Simulation summary

| Compound | System | Theory | Closest Al-Ni separation at the solute atom [angstrom] | Closest Al-Si separation at the solute atom [angstrom] | Bader charge of solute Al [e] | Voronoi polyhedral volume of the Al solute atom [Å^3] |
|---|---|---|---|---|---|---|
| Al on the Si site at the (011) twin boundary in MnP-type NiSi | most stable site, solute coverage of 1 atom per 0.66 nm² | r2SCAN meta-GGA | 2.38 | 2.63 | 1.97 | 13.2 |